{"compound": "SnHf2SiO8", "space_group": "No. 65", "method": "MACE-MPA-0 (machine-learned potential)", "energy per atom referenced to the Cmm2 atomic arrangement [meV atom⁻¹]": -13.52}
{"compound": "In2Al2P3Sb", "space_group": "Amm2", "system": "Imm2 order", "method": "PW91", "remark": "doubtful: it includes the strain energy of another functional's geometry", "energy per atom referenced to the Cmm2 atomic arrangement [meV atom⁻¹]": 8.499}